Within the study of a defect (r2SCAN, along one configuration coordinate), Cu replacing Mg in orthorhombic Mg₃V₂O₈ in No. 64 is found to have a width of the defect's emission band at half its height, at 300 K of 0.51 eV and a defect's Huang-Rhys factor of 7.0. The (101) face of orthorhombic Zr₂Co₃Ge₄ in No. 64 was studied in r2SCAN, where its surface energy equals 1.40 J/m2. pyrite-type OsS₂ in No. 205 was studied in r2SCAN+rVV10, where its net magnetic moment equals 0.00 μB/atom. The (110) face of tetragonal Co₉Ge₄B₂ in No. 121 was studied in RPBE, where its work function equals 4.59 eV. Within r2SCAN+rVV10, tetragonal Sn₂GeSi in No. 122 is found to have a shear modulus of 39 GPa and a Young's modulus of 97 GPa. Within r2SCAN, the (100) face of B2 TiZn in No. 221 is found to have a surface energy of 2.20 J/m2. Within r2SCAN, orthorhombic Hf₄PdCu in No. 65 is found to have a volume of 18.9 Å³/atom. Within Slack's formula on r2SCAN's elastic constants, CaZrV2O8 in I-4 is found to have a lattice thermal conductivity at 300 K by Slack's formula of 5.8 W/(m K). Within r2SCAN, orthorhombic Ir₂Si in No. 62 is found to have a shear modulus of 118 GPa and a Young's modulus of 313 GPa. Within r2SCAN, rhombohedral Mn₂Pd₄AlSn in No. 166 is found to have a density of 9.16 g/cm³, an energy above competing phases of 9 meV/atom, a cohesive energy of 4.34 eV/atom and a states at Fermi level of 0.33 per eV per atom. orthorhombic Ti₁₆Cu₃₂H in No. 42 (no spin) was studied in r2SCAN, where its volume equals 12.8 Å³/atom. monoclinic Sr₁₅Cu₈PdO₂₄ in No. 5 was studied in HSE06, where its formation energy equals -1.99 eV/atom.